Computed values

r2SCAN meta-GGA run on BaSr4U3O14 in Cmce, No. 64 finished: B0 = 102 GPa